{"compound": "PbS₂", "space_group": "P6₃mc, No. 186", "method": "LDA", "density of states within about 0.2 eV of the Fermi energy [states/eV per atom]": 0.143}
{"compound": "ordered Sn₀.₁₂₅Si₀.₈₇₅", "space_group": "R3, No. 146", "method": "r2SCAN", "Voigt–Reuss–Hill shear modulus [GPa]": 63.16, "Hill-averaged Young's modulus [GPa]": 150.4, "C11 [GPa]": 166.0, "C12 [GPa]": 36.14, "C13 [GPa]": 45.32, "C33 [GPa]": 144.7}
{"compound": "Mg₅PdIn", "space_group": "P4/mmm, No. 123", "method": "PET-MAD-S 1.6 (machine-learned potential)", "volume per atom [Å^3/atom]": 21.1}
{"compound": "SbF₃", "space_group": "Ama2, No. 40", "method": "LDA", "calculated smallest valence-to-conduction band gap at the same k-point [eV]": 4.765}
{"compound": "Mg₂LaTaO₆", "space_group": "C2/m, No. 12", "method": "HSE06+BSE", "n at 589 nm including e–h interaction": 2.110}
{"compound": "Cd₂Zn₂S₃Se", "space_group": "Cmm2, No. 35", "system": "[010] axis strained by +3.6%, remaining dimensions unchanged", "method": "r2SCAN0", "calculated smallest valence-to-conduction band gap at the same k-point [eV]": 2.983}
{"compound": "MgZnGe2O6", "space_group": "C2/c", "method": "rMS-RPBEl", "remark": "doubtful: it includes the strain energy of another functional's geometry", "enthalpy of mixing ΔH_mix from the C2/c end members MgGeO₃ and ZnGeO₃ [meV/atom]": -3.708}
{"compound": "AuS", "space_group": "C2/m", "system": "-1.5% biaxial strain in the (100) plane", "method": "rev-vdW-DF2", "volume per atom [Å^3/atom]": 21.7}